First-principles data

crystal, system, theory, negative of the reaction energy for H2O uptake [eV per molecule], H2O mass uptake (step 1) [%]
double perovskite Ba2LiIO6, species: H2O, r2SCAN meta-GGA, 0.64, 0.0